{"compound": "Sr₃PuN₄", "space_group": "Fmm2", "method": "DFT (r2SCAN)", "saturation magnetic polarisation Js [T]": 0.17}
{"compound": "Sc₂Pd₂Ga", "space_group": "C2/c", "method": "DFT (r2SCAN)", "density of states at the Fermi level [per eV per atom]": 0.61}
{"compound": "Ca₃Ga₂Ge₄", "space_group": "C2/m", "method": "DFT (r2SCAN)", "incompressibility [GPa]": 56}
{"compound": "NiPd₄In", "space_group": "C2/m", "method": "DFT (r2SCAN)", "saturation magnetic polarisation Js [T]": 0.14, "P(EF) [%]": -35}